Simulation summary

| formula | case | method | remark | largest free energy barrier at 25 °C measured from the reactants or any preceding minimum [kJ/mol] | per-bond log10 TST rate (rate in s⁻¹) for 1 M etchant at T = 25 °C |
|---|---|---|---|---|---|
| the aqueous cleavage of the Ti-O bond of Ti(OH)F2-OTi(OH)3 (a cluster model of TiO2) by F⁻ | 3 further explicit waters, etchant at 1 mol/L, a path on which the metal first binds the new group | ωB97M-V/SMD//B3LYP-D4 | this method missed its lab check; the metal has fewer neighbors than in many solids, so may react far more easily than its film; the metal may hold too few waters; ωB97M-V's barriers on metals are below measured ones; forms with a further bridge, which can be much lower, were left out | 41.2 | 5.6 |